Compound & Symmetry & System & observed & Theory & Remark & Result \\
\hline
ZrPtGe & Pnma & - & - & rVV10 & doubtful: it includes the strain energy of another functional's geometry & heat of formation -0.9 eV atom⁻¹ \\
Sb3Te2 & R-3m & (10-11) surface, 10.9 Å film & - & HSE12 & - & calculated band gap E$_g$ 0.0 eV \\
rutile (titanium dioxide) & - & (110) slab, 13.0 Å thick film & TiO2 (rutile, P42/mnm): mean surface energy 2.2 J/m² (surface enthalpy) & DFT-r2SCAN & - & surface energy 0.7 J m-2 \\
InMg$_6$Ba$_2$(100) slab & C2/m & 15.9 Å thick film & - & HISS & doubtful & density of states within about 0.2 eV of the Fermi energy 0.465 states/eV per atom \\
Au3Cu & R-3m & (11-20) surface, 4.3 Å film & - & DFT (LDA) & - & density of states within about 0.2 eV of the Fermi energy 0.306 states/eV per atom \\
NbPt6In & P4/mmm & - & - & DFT-r2SCAN & - & density of states within about 0.4 eV of the Fermi energy 0.350 states/eV per atom \\
CoFe$_2$(110) slab & I4/mmm & 4.0 Å thick film & - & DFT-HSE06 & doubtful: it includes the strain energy of another functional's geometry & surface energy 2.5 J m-2 \\
In$_2$MgAs$_2$ & - & (10$\bar{1}$0) surface slab, roughly 10 angstroms thick, using the ordered phase's crystallographic axes, outermost indium atoms replaced by thallium & - & HSE03 & - & work function Φ 4.5 eV \\